Simulation summary

r2SCAN on HSE06 geometries gives a nearest-neighbor C_i–As_C pair in diamond (carbon) (charge +2, spin 1/2, about Cs symmetry, nucleus: C with 3 C at 1.31 to 1.43 Å, part of the defect and with the most spin) (remark: in a test radical the isotropic part was over 25% off the all-electron value) an A_iso(¹³C) of 161 MHz and a b(¹³C) (where A∥ = a + 2b) of 71.1 MHz.